{"compound": "rutile TiO2", "space_group": "P42/mnm", "system": "Cu on Ti's site, net spin 5 μB at charge +2 and 4 μB at charge +1, in a metastable form at charge +1", "method": "DD-r2SCAN", "remark": "the same atoms are lower as another defect; depends on the cell's size; such values missed their lab check", "vertical luminescence energy for conduction-band electron capture, initial defect charge +2 [eV]": 1.87}
{"compound": "surface reaction Al(CH₃)₂ClF_ads → Al(CH₃)₂F_ads + Cl_ads on RuAl(110), Al/Ru termination", "method": "optB88-vdW//rev-vdW-DF2", "remark": "the same calculation in rev-vdW-DF2 missed its lab check; an adsorbate has partly split", "Ea from the adsorbed reactant [eV]": 0.04}
{"compound": "AlSb", "space_group": "F-43m", "system": "interstitial Ar, with the pure elements as reservoirs", "method": "HSE06", "remark": "a lower state may be missing; not checked against measurements", "defect formation energy E^f for a mid-gap Fermi level [eV]": 3.28, "favored charge state for the Fermi level at the gap center [e]": 0.00, "defect formation energy of the 0 charge state for EF at the valence band edge [eV]": 3.28}
{"compound": "amorphous In-Ga oxide (In:Ga = 1:1)", "system": "H atom (neighbours In at 1.89 Å (which has 4 O), In at 1.99 Å (5 O); nearest O at 2.59 and 2.83 Å) at an O vacancy holding one H (charge 0; as H on metal; the missing O was bonded to 2 In and 1 Ga; nearest metals Ga at 2.0 Å, In at 2.0 Å, In at 2.1 Å, In at 3.7 Å and Ga at 3.7 Å)", "method": "LAK on r2SCAN geometries", "remark": "a learned potential made the glass; it may ionize in a larger cell; this form is never the stable one in HSE06", "l = 0 component of the spin population in the atom's PAW augmentation sphere [electrons]": 0.032}
{"compound": "pristine am-Al₂O₃ surface", "system": "surface Al atom (bonded to 5 O, and to F of the adsorbate; 0.9 Å below the adsorbate-free surface's top heavy atom) beside reacted WF6 (split into F5W (on Al and O) and F (on Al)), adsorbed at a surface density of 0.90 × 10¹⁴ per cm²", "method": "r2SCAN+rVV10", "remark": "one small patch, and a learned potential made the glass; other products may be lower", "smallest bonded Al–O distance [Å]": 1.82, "length of the longest aluminum–oxygen bond [Å]": 2.01, "surface–adsorbate Al–F bond length [Å]": 1.99}
{"compound": "H loss from Si₃H₈* to give SiH₃SiH₂SiH₂* and H* on the Si-terminated (112) facet of tetragonal-phase MoSi₂ already carrying 6.5 Br adatoms per nm²", "system": "periodic surface cell of 1.24 square nanometres", "method": "harmonic transition-state theory on rev-vdW-DF2", "remark": "this method missed its lab check on clean surfaces' barriers; the layer has a lower arrangement that the search missed; the surface itself rearranges; the layer rearranges into a higher form than its reference, and a lower one may exist", "log₁₀ of the reaction probability per gas-surface collision at 300 °C, without blocking by the layer": -10.8}
{"compound": "thermal ALD of CuAl2 on Al/Cu-terminated θ-CuAl2(101) from Cu(P(CH3)3)Cp, then Al(N(CH3)2)3, then H2", "system": "doses: 10 Pa for 2 s then 100 Pa for 10 s then 100 Pa for 10 s, with 5 s purges", "method": "a mean-field microkinetic model on rev-vdW-DF2 (worse than guessing on published processes)", "remark": "this model missed its lab check; the precursor already loosens a ligand as it lands; the model has no sink for the precursor's carbon, so any that stays limits growth; saturation is unsure, as dense layers rebuild the surface; growth, off the film's composition; the co-reactant alone keeps depositing its own metal", "net per-cycle Al growth at 300 °C [atoms/nm²]": 0.043, "net per-cycle Cu growth at 300 °C [atoms/nm²]": 13}
{"compound": "gas-phase dissociative ionization e⁻ + YCl2(OtBu) → YCl2⁺ + OtBu + 2 e⁻", "method": "ωB97M-V//ωB97X-D3(BJ)", "remark": "not checked against measurements", "thermodynamic threshold (T = 0 K) [eV]": 11.75}
{"compound": "hafnon (HfSiO₄)", "system": "Mn_Hf, charge 0, spin 3/2, about C2v symmetry, nucleus: Hf with 8 O at 2.09 to 2.27 Å, 3.47 Å from the atom with the most spin, mean of 2 alike", "method": "HSE06", "remark": "hardly checked against measurements for such a metal; the isotropic part lacks core polarization", "smallest-magnitude principal value of the ¹⁷⁷Hf hyperfine tensor [MHz]": 2.12, "hafnium-177 hyperfine interaction tensor eigenvalue with the middle absolute value [MHz]": 2.29, "¹⁷⁷Hf HFC principal value Aii (greatest in magnitude) [MHz]": 2.85}
{"compound": "beta-Ga₂O₃", "system": "Be_Ga-Ge_Ga complex, charge +1, spin 1/2, on the Ga site with 4 O at a mean 1.84 Å and the Ga site with 4 O at a mean 1.84 Å, about C1 symmetry, nucleus: Ga with 6 O at 1.91 to 2.09 Å, 2.09 Å from the atom with the most spin", "method": "HSE06", "remark": "the isotropic part lacks core polarization", "⁶⁹Ga principal hyperfine coupling constant (smallest in magnitude) [MHz]": -50.4, "intermediate-magnitude principal value of the ⁶⁹Ga hyperfine tensor [MHz]": -50.9, "principal value of A(⁶⁹Ga) with the greatest magnitude [MHz]": -53.4}
{"compound": "hydroxylated monoclinic HfO2(-111), with 2.3 terminal OH, 2.3 bridging OH and 2.3 H2O per nm²", "system": "one impact of a neutral 50 eV Ar atom, incident along the surface normal, on a trajectory passing 1.16 Å from the H atom 0.2 Å above the top and 1.18 Å from the O atom 0.3 Å below the top, substrate at 0 K", "method": "r2SCAN molecular dynamics", "remark": "the total energy wasn't well conserved; one trajectory, not a mean", "max. recoil KE of any O slab atom [eV]": 9.52, "max. recoil KE of any Hf slab atom [eV]": 6.90, "max. recoil KE of any H slab atom [eV]": 1.33}
{"compound": "adlayer of dmap on Al-terminated Ni2Al3(10-11)", "system": "1.21 nm² cell, dmap: 1-dimethylamino-2-propoxide", "method": "RPBE//rev-vdW-DF2", "remark": "not checked against measurements", "⟨ΔEf⟩ per adsorbate at 0.8 nm⁻² vs. CH₄(g), H₂O(g), NH₃(g), H₂(g) [eV]": 4.27, "⟨ΔEf⟩ per adsorbate at 1.7 nm⁻² vs. CH₄(g), H₂O(g), NH₃(g), H₂(g) [eV]": 4.43, "⟨ΔEf⟩ per adsorbate at 2.5 nm⁻² vs. CH₄(g), H₂O(g), NH₃(g), H₂(g) [eV]": 4.75, "⟨ΔEf⟩ per adsorbate at 4.1 nm⁻² vs. CH₄(g), H₂O(g), NH₃(g), H₂(g) [eV]": 5.49, "⟨ΔEf⟩ per adsorbate at 5.0 nm⁻² vs. CH₄(g), H₂O(g), NH₃(g), H₂(g) [eV]": 6.04}
{"compound": "Rh(CH₂CHCH₂)(CO)₂* dissociation to Rh(CH₂CHCH)(CO)₂* and H* on the Al/Rh-terminated RhAl(110) surface at a preadsorbed CH₃ coverage of 5.9 nm⁻²", "system": "periodic surface cell of 1.01 square nanometres", "method": "rev-vdW-DF2", "remark": "the barrier may be too high, as the path starts above the reactants' lowest state; the layer rearranges into a higher form than its reference, and a lower one may exist", "d(C–H) at the transition state for the bond being cleaved [Å]": 1.55, "absolute value of the transition-state imaginary frequency, frozen slab [cm⁻¹]": 794, "net Bader charge of the adsorbate at the transition state [e]": -0.79, "ZPE difference between transition state and initial state [eV]": -0.14}
{"compound": "Si₃H₈ adsorbed on Co-precovered (5.4 nm⁻²) Si-terminated CoSi₂(111)", "system": "periodic surface cell of 1.12 square nanometres", "method": "rev-vdW-DF2", "remark": "a pose with a barely broken bond is lower; an adsorbed state may be short-lived; it may split as it lands", "net QTAIM charge on the adsorbate [e]": -0.06, "work function change upon adsorption, ΔΦ [eV]": 0.26, "highest harmonic vibrational frequency of the adsorbate [cm⁻¹]": 2088}
{"compound": "dimerized Si(100)-(2×1) slab with one Si–NH₂ and one Si–H bond per dimer (all Si–NH₂ on the same side of the row)", "system": "band of the wag of NH2 bonded to Si (4 modes per cell), slab model with a cell area of 1.2 nm²", "method": "r2SCAN+rVV10", "intensity-weighted average harmonic wavenumber [cm⁻¹]": 528, "harmonic wavenumber with deuterium substituted for hydrogen [cm⁻¹]": 428}
{"compound": "α-cristobalite SiO₂(101) slab with 4.9 single Si–OH groups per square nanometer of surface", "system": "reaction O-H* + SiH3(NEt2) → O-SiH3* + HNEt2 (first ligand exchange), computational cell spanning 1.63 nm^2", "method": "r2SCAN+rVV10", "remark": "so low a frequency is only rough", "lower limit on νi of the TS imaginary mode [cm⁻¹]": 91}